{"compound": "RbK2LiGe3Si", "space_group": "Pmn21", "system": "(102) surface", "method": "r²SCAN", "remark": "may be polar", "surface energy [J m⁻²]": 0.36}
{"compound": "CrB-type nickel monoboride (111) surface", "system": "spin polarization neglected", "method": "r²SCAN", "surface energy [J m⁻²]": 1.69}
{"compound": "CuV8O20 (20-1) surface", "space_group": "No. 10", "method": "r²SCAN", "surface energy [J m⁻²]": 0.35}
{"compound": "SrCaSi (100) surface", "space_group": "No. 62", "method": "r²SCAN", "surface energy [J m⁻²]": 0.69}
{"compound": "CsAgBr2 (131) surface", "space_group": "No. 63", "method": "r²SCAN", "surface energy [J m⁻²]": 0.15}
{"compound": "BaMn2SbP (110) surface", "space_group": "No. 107", "method": "r²SCAN", "surface energy [J m⁻²]": 0.89}
{"compound": "MnGaAs2", "space_group": "I-42d", "system": "(001) surface", "method": "r²SCAN", "surface energy [J m⁻²]": 0.71}
{"compound": "MnFe (112) surface", "space_group": "No. 74", "method": "r²SCAN", "surface energy [J m⁻²]": 2.00}